| Formula | Space group | Case | Theory | Result |
|---|---|---|---|---|
| ScAsS3Se | P1 | on the lattice of GaAsS3Se | DFT-PBEsol | static dielectric constant 14.4 |
| tetragonal AuLiCuPSe4 | I-4 | +1% uniaxial deformation along [001] | DFT-PBEsol | theoretical band gap 0.37 eV |